Be1 Cd4 S1 Te4 [Cm, monoclinic]
functional: DFT (r2SCAN)
computed Eg: 0.93 eV